Simulation summary

[r2SCAN+rVV10] 16-formula-unit rock-salt MgO supercell with 1 Sc_Mg and 1 N_O, zero-stress geometry in I4mm, lowest-energy atomic arrangement found, axes chosen so that apc ≤ bpc ≤ cpc (remark: not checked against measurements): cell parameter a = 4.218 Å, b-axis lattice constant = 4.218 Å, unit-cell dimension c = 4.220 Å, V_cell/Z = 18.77 Å^3